Simulation summary

1. AlN [P63mc], Ti on Al's site at the threading edge (a-type) dislocation, Burgers vector 1/3⟨11-20⟩, line along [0001], glide plane (1-100), core structure: 4 ring, one defect per 10.0 Å of line: dielectric-dependent r2SCAN hybrid on r2SCAN geometries (remark: the same calculation in r2SCAN missed its lab check in Si; the clean core has a lower form, which was corrected for) defect–dislocation binding energy at midgap E_F, q = 0 at the core and q = +1 in the bulk, positive for attraction 1.56 eV
2. WF6 adsorbed on (112)-oriented, Si-terminated tetragonal WSi2 after prior adsorption of 7.2 H atoms/nm², surface cell area 1.24 nm²: r2SCAN+rVV10//rev-vdW-DF2 (remark: the same calculation in rev-vdW-DF2 missed its lab check on clean surfaces; the layer rearranges into a higher form than its reference, and a lower one may exist) adsorption energy, with more negative values meaning stronger binding -1.18 eV, shift in adsorption energy vs. the clean surface (positive if weaker) 0.25 eV
3. monoclinic hafnium oxide, tungsten incorporated on the hafnium sublattice next to silicon incorporated on the hafnium sublattice, charge -1, spin 1/2, about C1 symmetry, nucleus: Hf with 7 O at 2.05 to 2.26 Å, 3.37 Å from the atom with the most spin: r2SCAN on HSE06 geometries (remark: may be spin-contaminated) ∫(ρ↑ − ρ↓) dV over the atom's Voronoi cell 0.007 electrons
4. β-ZrF4(100), reaction Zr* + 4 F* + 3 Hacnac(g) → Zr vacancy + ZrF(acnac)3(g) + 3 HF(g) (acnac = 4-iminopent-2-en-2-olate) at a top Zr atom (originally bonded to 6 F), 1.54 nm² cell: ωB97M-V//r2SCAN+rVV10 (remark: r2SCAN+rVV10 missed its lab check on which materials etch) ΔE_rxn per atom removed (overall reaction) 3.74 eV
5. otherwise H-passivated (110) surface of Si, band of the umbrella of GeH3 bonded to Ge (one mode per cell) at the reacting site after the step Ge2H6(g) → Ge2H5* + H* (at two bonded surface atoms (bare Si and bare Si)), cell area 1.3 nm²: rev-vdW-DF2 (remark: the product may have lower forms) harmonic vibrational wavenumber ν̃ 758 cm⁻¹
6. bare hexagonal La2O3(0001) surface, Si atom (in Cl3Si; bonded to 3 Cl, and to O of the surface) of reacted SiCl4 (split into Cl3Si (on La and O) and Cl (on La)), adsorbed at an areal density of 0.83/nm²: r2SCAN on r2SCAN+rVV10 geometries (remark: other products may be lower) ground-state Bader charge of Si 2.98 e
7. α-quartz silica [P3_221], lithium at an interstitial site next to tin incorporated on the silicon sublattice, energetically preferred configuration in each charge state: DD-r2SCAN (remark: not checked against measurements) P_min (q = +1, E_F at VBM), lowest principal value of the elastic dipole tensor P_ij (P > 0 for expansion) 0.7 eV, elastic dipole P_mid (intermediate eigenvalue, positive for outward expansion of the crystal), charge +1, E_F = VBM 1.4 eV, P_max(q = +1, E_F = E_VBM), largest eigenvalue of the elastic dipole tensor (positive = expansion) 8.8 eV
8. atomic Cl on Al-terminated Al3Ta(110) with 17.2 Al per nm² preadsorbed, surface cell area 1.4 nm²: rev-vdW-DF2 (remark: this method missed its lab check on clean surfaces) adsorption energy, with more negative values meaning stronger binding -3.73 eV, shift in adsorption energy vs. the clean surface (positive if weaker) 0.16 eV
9. a shorted capacitor of polar (Pca21) Hf0.5Zr0.5O2 (001) between W(110) electrodes, 8 cation planes thick, ordered alloy, bcc W strained to fit the film, abrupt single-domain model, polarization counted from cubic fluorite, with Ta in place of the metal of the electrode's first plane at its top interface, polarized toward the top interface, planes counted from the interface that the polarization points away from: r2SCAN+rVV10 (remark: not checked against measurements) mean Bader charge per cation in cation plane 1 2.44 e, mean Bader charge per cation in cation plane 2 2.67 e, mean Bader charge per cation in cation plane 3 2.67 e, mean Bader charge per cation in cation plane 4 2.67 e, mean Bader charge per cation in cation plane 5 2.67 e, mean Bader charge per cation in cation plane 6 2.67 e
10. Ga dangling bond (backed by three N) with Mg in place of the Ga near the interface of Al2O3 on Al0.25Ga0.75N(0001), 0.8 Å inside Al0.25Ga0.75N from interface 1, Al2O3/Al0.25Ga0.75N on the (0001) Ga face: HISS (remark: one site in one model; shallow levels aren't counted) lowest-energy charge state over the entire Al0.25Ga0.75N bandgap 0.00 e
11. TiAl3 [I4/mmm], Cd on Ti's site: r2SCAN q_Bader(Cd) -0.60 e, atomic magnetic moment of cadmium 0 μB, defect relaxation volume 7.4 Å³, minimum Cd-Al distance 2.77 angstrom
12. heavily manganese-doped SiGe (F-43m, 1.5×10²¹ dopant atoms/cm³ on 6.25% of the germanium sites), ordered alloy, neutral dopants in a periodic supercell, undoped r2SCAN lattice parameters, without SOC: HSE06 on r2SCAN geometries (remark: not checked against measurements; its carriers are neither clearly free nor bound; the valence band edge is ill-defined) mean energy of the second-lowest minority-spin Mn d level in the conduction band above the valence band edge 2.03 eV, second-lowest minority-spin Mn d conduction-band level, bottom above the VBM 1.92 eV, upper edge of the second-lowest spin-minority Mn d level lying in the CB, above E_VBM 2.09 eV, occupation of the second-lowest Mn-d state within the conduction band (minority-spin channel) 0.0 %, fraction on Mn of the second-lowest minority-spin Mn d level in the conduction band 49 %
13. amorphous Ga-Zn oxide (Ga:Zn = 1:5), Zn atom (bonded to 4 O; 3.00 Å from the defect) at an O vacancy (charge 0; the missing O was bonded to 2 Ga and 1 Zn; nearest metals Ga at 1.6 Å, Ga at 1.8 Å, Zn at 2.5 Å, Zn at 3.0 Å and Zn at 3.4 Å): r2SCAN (remark: such values missed their lab check; a learned potential made the glass) electric quadrupole interaction constant C_Q(⁶⁷Zn) -6.5 MHz, quadrupole asymmetry parameter η 0.35
14. gaseous IrH(CO), name: carbonylhydridoiridium: binary-encounter-Bethe (BEB) theory on G0W0 levels//ωB97X-D3(BJ) (remark: not checked against measurements) total electron-impact ionization cross section at 8 eV 0.00507 Å², total electron-impact ionization cross section at 10 eV 0.615 Å², total electron-impact ionization cross section at 12 eV 1.61 Å², total electron-impact ionization cross section at 15 eV 3.07 Å², total electron-impact ionization cross section at 20 eV 5.44 Å², total electron-impact ionization cross section at 30 eV 8.54 Å²
15. W substituting for Al at the coincidence interface of NiAl(110) with N-terminated wurtzite AlN(000-1), areal solute density 1/0.93 nm⁻², commensurate 8:11 surface cells, θ = 12.4°, ε(AlN) = 3.7%, -2.7%: RPBE (remark: the same calculation in r2SCAN missed its lab check; an idealized interface, with no sites tried inside the AlN; the conductor would break within itself first) Rice-Wang change in cleavage work per impurity atom (negative when embrittling), impurity left on the NiAl side of the cleaved interface 0.03 eV
16. CaF2 [Fm-3m], vacancy of F, net spin 0 μB at charge +1 and 1 μB at charge 0: HSE06 mass-weighted lattice relaxation ΔQ between the +1 and 0 charge states 3.60 amu^½ Å, largest atom displacement on changing charge state, +1/0 0.24 angstrom